DFT results

| crystal | space group | case | theory | remark | result |
|---|---|---|---|---|---|
| perovskite SrUO3 | - | - | r²SCAN | - | largest atomic magnetic moment 1.64 μB; spontaneous magnetization 0.29 T; FM stabilisation energy against the most favourable competing order 13 meV per magnetic atom |
| monoclinic Ta11NiSi24 | #5 | nickel dissolved at low concentration | r²SCAN | with the Ni on Si | enthalpy of solution of the dopant 0.31 eV; dopant ΔH_sol at saturation 1.34 eV; change in supercell volume induced by a single dopant atom 0.1 Å^3; solute-vacancy binding energy -0.38 eV |
| orthorhombic KGdMo2O8 (potassium gadolinium double molybdate) | #60 | - | r²SCAN | - | minimum site-exchange energy of two unlike atoms 2.12 eV |
| GaAl2Sb3 | Cc | (33-1) surface | r2SCAN+rVV10 | - | E_surf 0.74 J/m2 |
| monoclinic Y5Ru2O12 | #12 | - | r²SCAN | without LO-TO splitting | highest optical phonon frequency at Γ 733 cm-1 |
| InAl2P3 | Imm2 | (010) surface | r²SCAN | - | E_surf 0.90 J/m2 |
| tetragonal SrCrO4 (strontium chromate(VI)) | #88 | - | the study of doping limits (r2SCAN, against HSE06's band edges) | - | n-type pinning energy below the CBM -0.64 eV; p-type doping limit above the VBM 1.74 eV; lower of the n-type and p-type doping limits -0.64 eV |
| CaNi2F6 | Pbcn | (311) surface | r²SCAN | - | E_surf 0.68 J/m2 |
| cubic Fe7Rh | #229 | - | r²SCAN | - | mass density 8.43 g/cm³; E_compound − E_competing phases 7 meV atom⁻¹; atomisation energy per atom 4.84 eV per atom; electronic density of states at the Fermi level N(EF) 0.75 per eV per atom |
| monoclinic MgMo2O7 (magnesium dimolybdate) | #14 | Li dopant on a Mg site | r2SCAN, against HSE06's band edges | - | acceptor level above the VBM 1.55 eV; depth of the deepest CTL from the closest band edge 1.55 eV |
| cubic Sc2OsIr | #225 | (311)-oriented surface | r²SCAN | - | E_surf 2.25 J/m2 |
| tetragonal SrPd4Sb2 | #136 | neutral Sb vacancy | r²SCAN | - | change in net magnetic moment per vacancy 0.00 μB |